We ran PBE+D3 on AlB$_5$N$_5$P [Amm2] and found that its calculated E$_g$^dir is 1.299 eV.
We ran HSE06@PBE on O$_6$Pb$_3$Se [Cmcm] (external pressure of 6 GPa) and found that its calculated E$_g$^dir is 2.762 eV.